| crystal | space group | functional | result |
|---|---|---|---|
| monoclinic BaInSb | No. 8 | r2SCAN+rVV10 shifted to the HSE06 gap | refractive index at 589 nm (along c) 3.49; refractive index at 589 nm (along b) 4.35; refractive index at 589 nm (perpendicular to the bc plane) 4.31 |
| tetragonal Rb2TlNpO6 | No. 139 | r2SCAN shifted to the HSE06 gap + SOC | refractive index at 589 nm (across c) 2.11; refractive index at 589 nm (along c) 2.19 |